BaCu4La (space group P6/mmm, no. 191) was studied in r2SCAN, where its enthalpy of formation equals -0.09 eV atom⁻¹. Within a learned potential, on slabs that it relaxed and DFT didn't, AlB2Fe2 (space group Cmmm, no. 65) is found to have a mean surface energy γ of the equilibrium morphology (slabs relaxed by ML force field, not by DFT) of 2.37 J/m², a relative area of the predominant {hkl} family on the equilibrium crystal shape (ECS), from MLIP-optimized slabs without DFT reoptimization of 43 %, a flatness of the Wulff polyhedron based on surface slabs relaxed only with a machine-learned force field of 1.05, an elongation of the Wulff polyhedron based on surface slabs relaxed by a machine-learned force field instead of DFT of 1.07 and a sphericity of the equilibrium crystal shape from slabs relaxed with a machine-learning potential rather than DFT of 0.93. O3RbSb (space group Pn-3, no. 201) was studied in r²SCAN+rVV10, where its enthalpy of formation equals -1.81 eV atom⁻¹. The (0 1 0) face of AgCuSe3Si (space group Cc, no. 9) (sites: 1) was studied in RPA, on RPBE's structures, where its CO adsorption energy (RPA) equals -0.38 eV. Within optB86b-vdW, Zn2P2S6 (zinc phosphorus trisulfide) (space group R-3, no. 148) is found to have an interlayer slip barrier per unit area of 1.28 meV/Å². Within r²SCAN+rVV10, Hg3In2PbTe8 (space group P-4, no. 81) is found to have a volume per atom of 35.1 Å³ per atom. F18Nb3Ni (space group R-3, no. 148) was studied in r²SCAN+rVV10 (remark: the magnetic order is undecided), where its net magnetization equals 0.14 Bohr magnetons per atom. Within r2SCAN, AlCoRuSi (space group P4mm, no. 99) is found to have a bulk modulus B_0 of 231 GPa.